{"formula": "cleavage of iodine from surface-bound AlClI3, with AlClI2 and I both staying adsorbed, on Al3Ta(110) terminated by aluminum", "xc": "harmonic transition-state theory on RPBE//rev-vdW-DF2", "log10 of the backward rate constant in s⁻¹ (300 °C, per site at unit coverages)": 4.0}